First-principles data

Crystal	Symmetry	Theory	Result
BaMnP	P4/nmm	GGA-PBEsol	electronic density of states near the Fermi level (within about 0.2 eV) 0.669 states/eV per atom; spin polarisation of the electronic states near the Fermi level -24.65 %; shear modulus (VRH average) 16.60 GPa; isotropic Young's modulus in the Voigt–Reuss–Hill (VRH) scheme 43.16 GPa; elastic constant C11 102.8 GPa; elastic constant C12 39.49 GPa
Y₃Cd₂Ag	P4/mmm	HSE	electronic density of states near the Fermi level (within about 0.2 eV) 0.623 states/eV per atom